Task: estimate the r2SCAN on r2SCAN+rVV10 geometries result for an S atom (in F4S; bonded to 4 F) of reacted SF6 (split into F4S (on La) and 2 × F (on La)) on pristine hexagonal La2O3(0001) (adsorbed at an areal density of 0.83/nm²) (remark: other products may be lower; a little less sure, as it converged slowly).
Answer: Bader charge of S with the core hole (hole charge included) 2.05 e and core-hole-induced increase in the adsorbate's Bader electron count (overestimates CT) 0.44

Q: What does r2SCAN + one-dimensional multiphonon theory with HSE06 coupling give for Fe on Si's site in Si2N2O in Cmc21 (net spin 4 μB at charge 0 and 5 μB at charge -1) (remark: from an extrapolated curve; near or past the s-wave limit, so it only shows fast capture; such values missed their lab check badly, and real capture can be far faster)?
A: The hole capture cross-section σp at room temperature via direct multiphonon emission, defect charge q = -1 before capture is 1.3e-13 cm².